First-principles data

WSe2, doped with 10^19.3 cm⁻³ Ta, grown at 600 °C with anion share 0.3 and 10^−3.5 bar of hydrogen, annealed at 425 °C; VASP (PBEsol with hybrid band edges); log10 p (cm^-3): 18.30; thermal ionisation energy of the acceptor: 0.158 eV; log₁₀(solubility/cm⁻³): 20.44; chemical potential excess over saturation: -0.441 eV
4H-SiC, doped with 10^18.9 cm⁻³ Al, grown at 1800 °C with anion share 0.8; HSE06 defect energies in mass action; log10 p (cm^-3): 17.74; compensating charge density (log10 of the value in cm⁻³): 14.31; chemical potential excess over saturation: -0.663 eV